First-principles data

- LaAlGa₂O₆ (R3̄): HSE06+BSE refractive index at λ = 589 nm from the Bethe–Salpeter equation 1.931
- TlHCl2 (P21/m): HSE06+BSE refractive index at λ = 589 nm from the Bethe–Salpeter equation 2.144
- MgAlInGeO6 (R3): HSE06+BSE refractive index at λ = 589 nm from the Bethe–Salpeter equation 1.936
- Al₅Ga₃N₈ (C222), +1.5% uniaxial strain along [100]: HSE06+BSE refractive index at λ = 589 nm from the Bethe–Salpeter equation 2.395
- GaBN₂ (P3m1): G0W0+BSE refractive index at λ = 589 nm from the Bethe–Salpeter equation 2.344
- BaMgYTaO₆ (F4̄3m): HSE06+BSE refractive index at λ = 589 nm from the Bethe–Salpeter equation 2.294
- SiGe₃N₄O₂ (P1), +4.5% biaxial strain in the (001) plane, other dimensions held: G0W0+BSE refractive index at λ = 589 nm from the Bethe–Salpeter equation 1.930
- Yb₂O₂S (P3̄m1), at 12 GPa: HSE06+BSE refractive index at λ = 589 nm from the Bethe–Salpeter equation 2.342
- zinc-blende AlN, +4.5% shear strain between [110] and [001]: HSE06+BSE refractive index at λ = 589 nm from the Bethe–Salpeter equation 2.275; vs lab value: unstrained AlN (wurtzite, P63mc): refractive index 2.25 (at 400 nm)
- HfGeN2O (Cc), -1% biaxial strain in the (001) plane: G0W0+BSE refractive index at λ = 589 nm from the Bethe–Salpeter equation 2.165
- ZrO₂ (P4₂/nmc), +2.25% shear strain between [001] and [110]: HSE06+BSE refractive index at λ = 589 nm from the Bethe–Salpeter equation 2.351; vs lab value: ZrO2 (tetragonal, P42/nmc): refractive index 2.05 (film, visible region, approximate)
- K2NiF4-type Ca₂GeO₄, -1.5% biaxial strain in the (001) plane: HSE06+BSE refractive index at λ = 589 nm from the Bethe–Salpeter equation 2.014